DFT results

RPBE//rev-vdW-DF2 gives CH3CH2I* decomposition to CH2CH2I* and H* on the (0001) face of ruthenium carrying 2.5 acetylacetonate groups per square nanometer (1.59 nm² cell, acac: acetylacetonate) (remark: the barrier may be too high, as the path starts above the reactants' lowest state) an ETS − E(gas-phase reactant) of 1.63 eV.

rev-vdW-DF2 predicts that the dissociation of adsorbed (CH3)3CNH2 into adsorbed CH3C(CH2)(CH3)NH2 and H on PF3-precovered Rh(111) (3.0 PF3 per nm²) (supercell area of 1.01 nm²) (remark: this method missed its lab check on clean surfaces' barriers; any barrier to entering the layer is left out) has an ETS − E(gas-phase reactant) of -0.86 eV.